DFT results

Task: estimate the r2SCAN meta-GGA result for Ba2SrAs2O8 [R-3m, rhombohedral].
Answer: m_h* (ab plane) 5.9 m₀ and effective mass of holes in the c direction 2.1 m₀

Task: estimate the r2SCAN+rVV10 result for Li2KSbI6 [R-3, rhombohedral].
Answer: m_h* (ab plane) 1.6 m₀ and effective mass of holes in the c direction 38 m₀

Task: estimate the r2SCAN+U+rVV10 result for TiCaRbCl6 [C2/c, monoclinic].
Answer: hole effective mass at 4 degrees from the crystallographic a direction 8.6 m₀ and b-axis hole mass m_h,b 48 m₀

Q: What does r2SCAN meta-GGA give for Na2Ba6Cr2Ru2O17 [P63/mmc]?
A: The m_h* (ab plane) is 9.7 m₀.

Task: estimate the r2SCAN+rVV10 result for Pu2Br2Cl3 [C2/m].
Answer: b-axis hole mass m_h,b 9.2 m₀, effective hole mass along a direction tilted 9° from the normal to the b–c plane 30 m₀ and m* of holes at 9° from the c-axis 47 m₀

Q: What does r2SCAN+rVV10 give for AlInHgTe2Se2 [P1, triclinic]?
A: The m*_h (13° off [1−11]) is 0.16 m₀, the m*_h (19° off [10−1]) is 1.3 m₀ and the m_h* (18° from b*) is 3.3 m₀.

Task: estimate the r2SCAN+rVV10 result for Na2CaNpCl8 [P2/m].
Answer: hole effective mass at 5 degrees from the crystallographic a direction 9.9 m₀, b-axis hole mass m_h,b 19 m₀ and effective mass of holes at 5° to the ab-plane normal 26 m₀

Task: estimate the r2SCAN+rVV10 result for BiOF [Pnma, orthorhombic].
Answer: b-axis hole mass m_h,b 2.8 m₀, effective mass of holes in the c direction 3.3 m₀ and m_h* along a 3.6 m₀

Task: estimate the r2SCAN meta-GGA result for GaZnTlO4 [R3m, rhombohedral].
Answer: m_h* (ab plane) 1.8 m₀ and effective mass of holes in the c direction 18 m₀

Q: What does r2SCAN+rVV10 give for Np3Ba4S10 [I4/mmm, tetragonal]?
A: The m_h* (ab plane) is 1.5 m₀ and the effective mass of holes in the c direction is 4.7 m₀.

Task: estimate the r2SCAN+rVV10 result for LiBr·2H2O [P21/c, monoclinic].
Answer: m* of holes at 5° from the c-axis 1.3 m₀, b-axis hole mass m_h,b 6.8 m₀ and effective hole mass along a direction tilted 5° from the normal to the b–c plane 27 m₀

Q: What does r2SCAN meta-GGA give for ordered Ta0.5Nb0.5RhSn [Pm, monoclinic]?
A: The hole effective mass at 2 degrees from the crystallographic a direction is 0.83 m₀, the b-axis hole mass m_h,b is 0.84 m₀ and the effective mass of holes at 2° to the ab-plane normal is 0.99 m₀.

Q: What does r2SCAN+rVV10 give for CrCuBaTe3 [P21/m, monoclinic]?
A: The b-axis hole mass m_h,b is 0.21 m₀, the effective hole mass along a direction tilted 10° from the normal to the b–c plane is 1.4 m₀ and the m* of holes at 10° from the c-axis is 6.7 m₀.

Q: What does r2SCAN meta-GGA give for BaPuB2O6 [R-3, rhombohedral]?
A: The m_h* (ab plane) is 5.8 m₀.

Task: estimate the r2SCAN+U+rVV10 result for VPbNa2Cl6 [R3, rhombohedral].
Answer: m_h* (ab plane) 8.6 m₀ and effective mass of holes in the c direction 5.8 m₀

Q: What does r2SCAN+rVV10 give for SiTe2 [Ibam]?
A: The b-axis hole mass m_h,b is 0.74 m₀, the effective mass of holes in the c direction is 0.86 m₀ and the m_h* along a is 1.2 m₀.

Task: estimate the r2SCAN+rVV10 result for Ga2GeTe4 [I-4, tetragonal].
Answer: m_h* (ab plane) 0.37 m₀ and effective mass of holes in the c direction 2.7 m₀

Task: estimate the r2SCAN meta-GGA result for RbSi [I41/acd, tetragonal].
Answer: m_h* (ab plane) 1.5 m₀ and effective mass of holes in the c direction 1.9 m₀

Task: estimate the r2SCAN+rVV10 result for C8H12Br2O [P-1, triclinic].
Answer: m*_h (16° off [11−1]) 4.0 m₀, m*_h (9° off [1−10]) 5.5 m₀ and m*_h (9° off [111]) 39 m₀

Task: estimate the r2SCAN+rVV10 result for Pu2ScLi3Te6 [C2/m, monoclinic].
Answer: b-axis hole mass m_h,b 0.29 m₀, hole effective mass at 12 degrees from the crystallographic a direction 0.82 m₀ and effective mass of holes at 12° to the ab-plane normal 5.7 m₀

Q: What does r2SCAN+rVV10 give for SrAgNaBr4 [Imma, orthorhombic]?
A: The effective mass of holes in the c direction is 1.5 m₀, the b-axis hole mass m_h,b is 3.3 m₀ and the m_h* along a is 3.8 m₀.

Task: estimate the r2SCAN+rVV10 result for MgS [P63/m, hexagonal].
Answer: m_h* (ab plane) 5.3 m₀ and effective mass of holes in the c direction 3.7 m₀

Q: What does r2SCAN+rVV10 give for Hg2TcO2F4 [C2/m]?
A: The b-axis hole mass m_h,b is 1.6 m₀, the m_h* along a is 4.2 m₀ and the m_h* (⊥ ab plane) is 7.9 m₀.

Q: What does r2SCAN+U give for NiSn3F9 [Cc]?
A: The hole effective mass at 6 degrees from the crystallographic a direction is 1.7 m₀, the b-axis hole mass m_h,b is 3.9 m₀ and the effective mass of holes at 6° to the ab-plane normal is 15 m₀.